Calculated properties

At the ωB97M-V//r²SCAN+rVV10 level, N2O on Si(111) whose top Si atoms each carry one CH3 (coverage 0.87 per nm², reacted: CH3N2O (with CH3 from the surface, on Si)) (remark: not checked against measurements; other products may be lower) shows a reactive adsorption energy relative to the gas-phase molecule (negative = exothermic) of -0.59 eV.

At the RPBE-D3//r²SCAN+rVV10 level, NEt3 adsorbed on amorphous SiO2 with 4.1 OH per nm² (coverage 0.69 per nm², reacted: C6H16N (with H from the surface, unbound)) (remark: the same calculation in r2SCAN+rVV10 missed its lab check; one small patch, and a learned potential made the glass; the surface is metastable, as it has a lower form; other products may be lower) shows a reactive adsorption energy relative to the gas-phase molecule (negative = exothermic) of -1.54 eV.